Calculations on the Ag_i defect in α-Al2O3 (R-3c, No. 167) (charge +2, spin 1/2, about Ci symmetry, nucleus: O with 4 Al at 1.89 to 2.13 Å and 1 Ag at 2.18 Å, 2.18 Å from the atom with the most spin, mean of 2 alike) with HSE yield a net p spin on the atom (in its PAW sphere) of -0.006 electrons.
With HSE, we obtain for Zr on Si's site next to interstitial Cu in alpha-quartz SiO2 (P3221) (charge +2, spin 1/2, about C1 symmetry, nucleus: O with 2 Si at 1.64 to 1.66 Å and 1 Cu at 2.28 Å, 2.28 Å from the atom with the most spin) a net p spin on the atom (in its PAW sphere) of 0.022 electrons.